Calculated properties

## Y2HfRh3 [P-3m1]
r²SCAN results
resistivity–mean free path product along the worst axis: 13.4 ×10⁻¹⁶ Ω m²

## Ba2CaMg16 [R3m, no. 160]
r²SCAN results
resistivity–mean free path product along the worst axis: 25.5 ×10⁻¹⁶ Ω m²

## HfPoS [P3m1, no. 156]
r2SCAN+rVV10 results
resistivity–mean free path product along the worst axis: 478 ×10⁻¹⁶ Ω m²

## Sr3Al2Ge4 [C2/m]
r²SCAN results
resistivity–mean free path product along the worst axis: 58.6 ×10⁻¹⁶ Ω m²